Computed values

TiN(111), with a full layer of O in the places of the next N, and H on one O in three, C atom (in C5H14AlO; bonded to 3 H and Al; one of 2 alike) of reacted AlMe2(OiPr) (turned into C5H14AlO (with H from the slab, on O)), coverage 1.08 per nm²
functional: r2SCAN ΔSCF on r2SCAN+rVV10 geometries
remark: its lab check passed, but had no case like this; an idealized termination; other products may be lower; the hole is probably overscreened in this small cell
EB(C 1s) (EF = 0, calibrated to one experimental line): 284.51 eV

silicon (Si), Al-Pt pair (Al_Si–Pt_Si), charge 0, spin 1/2, about C1 symmetry, nucleus: Si with 1 Pt at 2.34 Å and 3 Si at 2.34 to 2.39 Å, 4.02 Å from the atom with the most spin
functional: PBEsol on HSE06 geometries
remark: the isotropic part lacks core polarization
isotropic hyperfine interaction with the ²⁹Si nucleus: -21.2 MHz
anisotropic part b of the silicon-29 hyperfine interaction (where A∥ = a + 2b): -7.00 MHz

baddeleyite-type hafnium oxide, F-F pair (F_O–F_O), charge-state-specific ground-state geometry
functional: HSE06
remark: the pair may not be bound; not checked against measurements
(2+/0) charge transition level above the VBM: 5.23 eV
pressure coefficient of ε(+2/0) − EV: -12 meV/GPa
∂(E_CBM − ε(+2/0))/∂P: 12 meV/GPa

baddeleyite (zirconia), Al on the Zr site, charge 0, spin 1/2, about C1 symmetry, nucleus: O with 1 Al at 1.86 Å and 2 Zr at 2.04 to 2.16 Å, 2.68 Å from the atom with the most spin
functional: PBEsol on HSE06 geometries
remark: a lower, rearranged state exists
¹⁷O isotropic hyperfine coupling constant: -5.91 MHz
¹⁷O dipolar hyperfine coupling T (A∥ = a_iso + 2T): -11.9 MHz
e²qQ/h for ¹⁷O: -0.85 MHz
spin-up minus spin-down electron count in the atom's Voronoi cell: 0.076 electrons

the gas-phase reaction HfH(NMe2)3 → Hf(NMe2)3 + H
functional: ωB97M(2)//PBE0-D3(BJ)
remark: not checked against measurements
BDE_298: 349.1 kJ mol⁻¹

Ni–Zn pair (neutral atoms, isolated), lowest electronic state found, head-on collision, vs. center-of-mass energy
functional: scalar-relativistic CCSD(T)
remark: not checked against measurements
r_min at 1 eV: 1.870 angstrom
r_min at 3 eV: 1.698 angstrom
r_min at 10 eV: 1.458 angstrom
r_min at 30 eV: 1.233 angstrom
r_min at 100 eV: 0.982 angstrom
r_min at 300 eV: 0.763 angstrom

first transition state in the aqueous cleavage of the Si-F bond of Si(OH)2F-F by water, 3 further explicit waters, in pure water, associative path; at this point: Si-O forms
functional: ωB97M-V/SMD//B3LYP-D4
Si(central)–F(leaving) Wiberg index: 0.61
IAO charge on the central Si atom: 2.01 e
charge of the departing F atom in the intrinsic atomic orbital basis: -0.59 e
Si-O Wiberg bond order (forming bond): 0.19

SiF* on W(110), supercell area of 1.14 nm²
functional: rev-vdW-DF2
WF at 7.9 per nm²: 6.26 eV
mean net charge per adsorbate from Bader analysis, coverage 7.9 per nm²: -0.14 e
WF at 8.8 per nm²: 6.23 eV
mean net charge per adsorbate from Bader analysis, coverage 8.8 per nm²: -0.12 e
WF at 10.5 per nm²: 6.32 eV
mean net charge per adsorbate from Bader analysis, coverage 10.5 per nm²: -0.08 e

Y-substituted wurtzite Ga0.75Sc0.25N (4.17% cation-site substitution), no applied stress, one SQS realization with cell contents Ga34Sc12Y2N48
functional: r2SCAN+rVV10
remark: the same calculation in HSE06 missed its lab check
calculated bandgap energy (counting any defect levels): 2.79 eV

4H-SiC (space group P63mc), B on C's site next to F on C's site, 4H polytype, charge +1, spin 1/2, on the quasi-cubic site of C and the quasi-cubic site of C, about C1 symmetry, nucleus: Si with 3 C at 1.84 to 1.86 Å, with the most spin
functional: HSE06
remark: this charge is never the stable one; the isotropic part lacks core polarization
smallest-magnitude principal value of the ²⁹Si hyperfine tensor: -123 MHz
²⁹Si hyperfine parameter A2 (principal values ordered by magnitude): -124 MHz
largest-magnitude principal value of the ²⁹Si hyperfine tensor: -257 MHz

amorphous SiO2 with 4.1×10¹⁴ OH/cm², reaction O-H* + Hf(NMe2)4 → O-Hf(NMe2)3* + HNMe2 (Hf(NMe2)4 = tetrakis(dimethylamido)hafnium) at a full inhibitor layer of trimethoxy(phenyl)silane (bound by SiPh(OMe)3 + H* → SiC8H11O2* + CH4O; 2.1 per nm²), less one molecule per cell,, 1.45 nm² supercell, gas pressure 10 Pa
functional: transition-state theory on r2SCAN+rVV10
remark: not checked against measurements; a higher saddle may lie on the way; an unconfirmed saddle; one patch of a glass that a learned potential made; the reference layer relaxed to a lower form; the slab has a lower form; with estimated vibrations
base-10 logarithm of the per-site net rate in s⁻¹ at 150 °C, assuming no competing reactions: 4.0
base-10 logarithm of the per-site net rate in s⁻¹ at 250 °C, assuming no competing reactions: 2.9
base-10 logarithm of the per-site net rate in s⁻¹ at 350 °C, assuming no competing reactions: 1.8

α-alumina (space group R-3c, no. 167), interstitial C, total magnetization (μB): 0 for q = 0, 1 for q = -1
functional: HSE06 + one-dimensional multiphonon theory
remark: a lower electronic state was found; depends on where the coupling is taken; such values missed their lab check badly, and real capture can be far faster
direct multiphonon electron capture cross-section at 300 K, charge state 0: 1.9e-18 cm²
direct multiphonon electron capture cross-section at 150 K, charge state 0: 1.1e-18 cm²
direct multiphonon electron capture cross-section at 450 K, charge state 0: 4.4e-18 cm²
Cn (300 K, direct multiphonon capture, defect charge q = 0 before capture): 3.6e-11 cm³/s
thermal activation energy of σn near 300 K, electron capture at q = 0: 0.04 eV